Formula & Space group & Theory & Remark & E_f [eV/atom] & experiment \\
\hline
KAgPo & P4/nmm & DFT (LDA) & - & -0.48 & - \\
LiNbRhIn & F-43m & RPA@r2SCAN & - & -0.42 & - \\
LaCu4Pd & F-43m & vdW-DF2 & doubtful: it includes the strain energy of another functional's geometry & -0.26 & - \\
ZrCuAl & P63/mmc & MACE-MPA-0 (machine-learned potential) & - & -0.40 & - \\
Nb2Ru & P4/mmm & DFT (PBEsol) & - & -0.17 & - \\
Ir7Ga & Fm-3m & DFT (PBEsol) & - & -0.07 & - \\
WTlOI2Br2 & C2/m & DFT (r2SCAN) & doubtful: it includes the strain energy of another functional's geometry & -1.01 & - \\
Mo2Ir & I4/mmm & RPA@r2SCAN & - & -0.11 & - \\
Cd3SeTe2 & Pmm2 & DFT (r2SCAN) & - & -0.62 & - \\
BeZn3Te4 & Pm & DFT (PBEsol) & - & -0.37 & - \\
HfZr2TaN4 & P3m1 & N12 & - & -1.48 & - \\
trilithium arsenide & Fm-3m & AM05 & - & -0.70 & Li3As (P63/mmc): formation enthalpy -340 kJ/mol \\